DFT results

At the DFT-PBE level, AsClCuGa [I2_12_12_1] (at 2 GPa) shows an electron band mass of 0.09 m0.
According to MACE-MPA-0 (machine-learned potential), GeO8Si2Sn [Pmmm] (+1.5% uniaxial strain along [010]) has a volume of 9.7 Å3/atom.
According to DFT-r2SCAN, Ga4SnSiO10 [Amm2] has an electron band mass of 0.32 m0.
At the DFT-PBEsol level, lithium calcium orthosilicate [I-42m] (at 5 GPa) (remark: doubtful) shows a mh* (harmonic average over directions) of 1.898 m0.
According to DFT-r2SCAN, Al3P2As [Pmm2] (+3.6% shear strain between [001] and [100]) has an electron band mass of 0.31 m0.
At the rev-vdW-DF2 level, copper chromium thiophosphate [C2] shows a largest local spin magnetic moment μ_spin of 2.797 μ_B.
According to DFT-PBEsol, CuZn3O4 [C2/m] (remark: doubtful: it includes the strain energy of another functional's geometry) has an E_f of -1.19 eV atom⁻¹.
According to DFT-PBEsol, HfO8Ti2Zr [Pmm2] has a volume of 12.7 Å3/atom.
At the DFT-PBEsol level, hexagonal cadmium(II) selenide shows an electron band mass of 0.05 m0. In the lab, CdSe (P63mc) shows an electron mass of 0.13 m_e (mean value).
At the DFT-r2SCAN level, rhombohedral Bi [R-3m] (-1.5% biaxial strain in the (0001) plane, other dimensions held) shows an average nearest-neighbor distance of 3.054 Å, a shortest center-to-vertex distance in the Bi coordination polyhedron of 3.054 Å and a distance from Bi to its farthest first-shell neighbor of 3.583 Å.
At the DFT (LDA) level, T-lanthanum copper oxide [I4/mmm] (remark: doubtful: it includes the strain energy of another functional's geometry) shows an E_f of -2.82 eV atom⁻¹.
According to DFT-r2SCAN, wurtzite aluminium nitride [P6_3mc] has a bulk modulus K of 212 GPa. When AlN (P63mc) is measured, the bulk modulus is 220 GPa (wurtzite).